Calculated properties

Formula; Symmetry; Method; Remark; ΔHf [eV per atom]; lab value
Sc₃Li₄; I4/mmm, No. 139; r²SCAN; -; 0.14; -
C₁₀H₁₀Au₂Cl₂N₂Se₂; P1̄, No. 2; LDA; doubtful: it includes the strain energy of another functional's geometry; 0.03; -
PtAuPb₂; Pmma, No. 51; SCAN+rVV10; -; -0.13; -
ordered Ta₃W₀.₅Mo₀.₅; I4/mmm, No. 139; PET-OMAD-S (machine-learned potential); -; -0.07; -
Sn4TiSe8Te2; P3m1; LAK; doubtful: it includes the strain energy of another functional's geometry; -0.39; -
Ru₃PtNi₂; Cmmm, No. 65; SevenNet-0 (machine-learned potential); -; 0.11; -
Fe₅PdNi₆; Cmmm, No. 65; N12; doubtful: it includes the strain energy of another functional's geometry; -0.01; -
Ca₄HfZr₃S₁₂; Pm, No. 6; GGA-PBEsol; -; -1.81; -
Sr₂MgAg₄Ga₃; P4̄m2, No. 115; MS0; doubtful: it includes the strain energy of another functional's geometry; -0.37; -
BaCaLi₂Bi₄; Imma, No. 74; BEEF-vdW; doubtful: it includes the strain energy of another functional's geometry; -0.52; -
Ba₂PrRuO₆; P4/mmm, No. 123; MACE-MPA-0 (machine-learned potential); -; -2.38; -
Au₃Cu; Pm3̄m, No. 221; RPA@r²SCAN; -; -0.04; Au3Cu (phase not stated): formation enthalpy -16.1 kJ/mol (298 K)